Computed values

| Compound | Symmetry | Method | Result |
|---|---|---|---|
| Y<sub>5</sub>Se<sub>4</sub> | I4/m | PBEsol | D<sub>calc</sub> 5.67 g/cm^3; density of states at the Fermi level 0.59 per eV per atom |
| ScGa<sub>3</sub>Al<sub>2</sub> | P4/mmm | r2SCAN | avg. imaginary dielectric constant from band-to-band transitions (800–2500 nm) 66.4; average C<sub>abs</sub>/V of a small sphere in water (λ = 700–1350 nm) 2.5 μm² per μm³; average C<sub>abs</sub>/V of a small sphere in water (λ = 400–700 nm) 7.6 μm² per μm³ |
| KZn₄AsP₂ | R3̄m | PBEsol | magnetization M 0.00 μB/atom |
| Sb<sub>2</sub>TeI | R-3m | rev-vdW-DF2 | E<sub>f</sub> -0.16 eV atom⁻¹ |